Simulation summary

Q: What does rev-vdW-DF2//r2SCAN+rVV10 give for the reaction Zr(acac)* + F* + Sn(acac)2(g) → Zr(acac)2* + SnF(acac)(g) at a top Zr atom (originally bonded to 6 F; already out on the surface, 6.4 Å from its lattice site) on fluorinated monoclinic ZrO2(-111), with 18.0 F per nm² (in a rebuilt form of the surface, 1.33 nm² cell) (remark: not checked against measurements; includes a rearrangement of the surface; the last uptake includes an O atom's return to its site; the surface has many rebuilt forms, and lower ones may exist; the surface is metastable, as it has a lower form)?
A: The reaction energy of the ligand's uptake is -0.81 eV.

Q: What does PBEsol on rescaled r2SCAN geometries give for a substrate-free layer, 0.57 nm thick, parallel to the (001) plane of tetragonal TaP (space group I41md) (4 atomic planes, different top and bottom terminations (top: Ta), ordered array of 9 O adatoms per nm² on the upper surface, at 300 K, current flow in the poorer-conducting in-plane ⟨100⟩ direction) (remark: not checked against measurements)?
A: The ballistic conductance per width is 3.02 G₀/nm, the ballistic conductance per cross-sectional area is 0.413 ×10¹⁵ S/m², the ratio to the bulk's ballistic conductance per area is 8.10 and the ratio to the bulk's conductivity (at the same constant relaxation time) is 6.73.

Q: What does RPBE//rev-vdW-DF2 give for CH3OH(a) → CH2OH(a) + H(a) on the Mo(110) surface with a preadsorbed oxygen density of 10.7 atoms/nm² (1.12 nm² of surface per periodic cell) (remark: not checked against measurements; the layer rearranges into a lower form than its reference; the layer has a lower arrangement that the search missed)?
A: The reaction energy (each species adsorbed separately) is 0.37 eV.

Task: estimate the PBEsol result for Ni substituting on the Cu site at the (211) twin interface in the θ phase CuAl2 (1 solute atom per 0.74 nm²) (remark: not checked against measurements).
Answer: Rice-Wang change in the work of separation per solute atom (negative if embrittling) (solute at its most stable site on either fracture surface) 0.04 eV

Task: estimate the r2SCAN result for an In atom (bonded to 6 O; 3.88 Å from the defect) at interstitial H (charge +1; as a hydroxyl; nearest metals In at 2.4 Å, In at 2.4 Å, In at 2.5 Å, In at 2.7 Å and In at 3.5 Å) in In2O3 in the amorphous phase (remark: such values missed their lab check, which had only other elements; a learned potential made the glass; the structure isn't a minimum in HSE06; the sign means little, as η is near 1).
Answer: quadrupole coupling C_Q of ¹¹⁵In -150 MHz and field-gradient asymmetry η 0.99

Q: What does PBEsol on HSE06 geometries give for Zn on Ga's site next to a vacancy of N in wurtzite GaN (space group P63mc) (charge +1, spin 1/2, about Cs symmetry, nucleus: Ga with 3 N at 1.90 Å, with the most spin, mean of 2 alike) (remark: this charge is never the stable one; the isotropic part lacks core polarization)?
A: The isotropic ⁶⁹Ga hyperfine coupling a is 171 MHz and the axial ⁶⁹Ga hyperfine coupling b (A∥ = a + 2b) is 32.1 MHz.

Task: estimate the rev-vdW-DF2 result for Mg in place of one Ta atom 0.9 Å below the N-terminated ε-TaN(10-11) surface (remark: this method missed its lab check on pure metals).
Answer: substitution energy (Mg taken from solid Mg, Ta returned to solid Ta) 0.77 eV and segregation energy (from the like site 3.3 Å deep, negative if this site is favored) -1.13 eV

Task: estimate the TASK on r2SCAN geometries result for the 3C polytype of SiC (F-43m) in which boron substitutes for 1.56% of the silicon atoms (7.6×10²⁰ dopants per cm³) (periodically repeated neutral dopants, lattice constants fixed at the undoped r2SCAN values, no SOC) (remark: the same calculation in HSE06 missed its lab check).
Answer: optical effective mass of the holes 0.677 m_e and unscreened plasma energy 1.24 eV

Task: estimate the one-shot HSE06 on r2SCAN+rVV10 orbitals and geometries result for a slab model of the orthorhombic Pca21 HfO2 (100) surface (free-standing, 6 cation layers) (polar c axis, coverage of 2 NH3 per 25 Å² on each face) (remark: not checked against measurements; it may have no barrier to the lower form; sensitive to the arrangement of H; only metastable; the k-mesh can miss a band edge).
Answer: electron affinity (from the bulk band edge, mean of both faces) -1.22 eV

Q: What does r2SCAN+rVV10 give for a gain peak (mostly the antisymmetric deformation of CH3 bonded to C; the lower in wavenumber of 2 such) in the infrared difference spectrum (after less before, reacting groups only, field normal to the surface, 20 cm-1 line width) of the step Si-H* + Hf(NEt2)4 → Si-Hf(NEt2)3* + HNEt2 on Si(100)-(2×1), with one H on each dimer atom (1.2 nm² cell) (remark: the product may have lower forms)?
A: The harmonic wavenumber is 1469 cm-1.

Task: estimate the r2SCAN result for interstitial Cl in Ag (space group Fm-3m) (most stable site, Cl next to 6 Ag, Cl taken from HCl with release of H2) (remark: not checked against measurements).
Answer: solution energy (without zero-point energy) 3.01 eV and solution energy (with zero-point energy) 3.01 eV

Task: estimate the r2SCAN result for a Ga atom (with a share of the trapped electrons; neighbours O at 1.84, 1.92 and 1.93 Å; nearest metal In at 2.75 Å; 1.98 Å from the defect) at an O vacancy (charge 0; the missing O was bonded to 1 In, 1 Ga and 1 Zn; nearest metals In at 1.8 Å, Ga at 2.0 Å, Zn at 2.2 Å, In at 3.3 Å and In at 3.5 Å) in amorphous phase of In-Ga-Zn-O with 2:3:1 cation stoichiometry (remark: a learned potential made the glass; includes a lasting rearrangement of the glass).
Answer: gain of s electrons in the atom's sphere (relative to the same atom without the defect) 0.11

Task: estimate the B3LYP-D4/C-PCM result for the second transition state in the aqueous cleavage of the Si-O bond of Si(OH)3-OPO(OH)2 (a cluster model of phosphosilicate glass) by two HF (3 further explicit waters, etchant at 1 mol/L, its parts already together, associative path; at this point: Si-O breaks).
Answer: Si-O distance (bond to the leaving group) 2.385 Å and magnitude of the imaginary frequency 56 cm-1

Task: estimate the HSE06 ΔSCF on r2SCAN+rVV10 geometries result for a surface Zr atom (bonded to 6 O, and to N of the adsorbate; 1.0 Å below the adsorbate-free surface's top heavy atom; one of 3 alike) beside intact adsorbed ZrCp(NMe2)3 on bare monoclinic ZrO2(-111) (coverage 0.75 per nm²) (remark: its lab check passed, but had no case like this; less sure for a transition metal in a compound).
Answer: core-level Zr 3d5/2 binding-energy shift (relative to the substrate's own line) -0.01 eV

Task: estimate the rev-vdW-DF2 result for the band of the antisymmetric deformation of CH3 bonded to Ru and Si (mixed with the antisymmetric deformation of CH3 bonded to Si; the higher in wavenumber of 2 such; 2 modes per cell) at the reacting site before the step Cl* + SiMe3* → SiMe3Cl (earlier: SiMe3Cl dissociates at its bond to Cl) on bare ruthenium (0001) substrate (cell covering 1.0 square nanometres) (remark: not checked against measurements).
Answer: infrared intensity (per cell, field normal to the surface) 0.1 km/mol

Q: What does r2SCAN give for AlAs (space group F-43m) (in tension along [221], other stresses relaxed)?
A: The transverse strain (perpendicular to the load and to [1-10], at 15% tensile strain) is -5.6 %, the transverse strain (perpendicular to the load and to [1-10], at 17.5% tensile strain) is -6.5 %, the transverse strain (perpendicular to the load and to [1-10], at 20% tensile strain) is -7.3 % and the transverse strain (perpendicular to the load and to [1-10], at 22.5% tensile strain) is -7.9 %.